1. La2YLuO6 (P3m1), -2% biaxial strain in the (0001) plane: SevenNet-l3i5 (machine-learned potential) energy difference ΔE with respect to the unstrained lattice 8.973 meV per atom, mean in-plane stress σ_∥ (positive = tensile) -4.944 GPa
2. FeCoB2 (P21/m), +1.6% biaxial strain in the (001) plane, other dimensions held: PET-OMat-S (machine-learned potential) energy difference ΔE with respect to the unstrained lattice 7.945 meV per atom, mean in-plane stress σ_∥ (positive = tensile) 9.823 GPa
3. PrTiO2S (P4/mmm): MACE-MPA-0 (machine-learned potential) (remark: not the ground state; without LO-TO splitting) highest-frequency Γ mode without LO–TO splitting 374 cm⁻¹
4. NaH2As3O9 (P-1), (001) in-plane biaxial strain of +1%: DFT-PBEsol m_e* 0.51 mₑ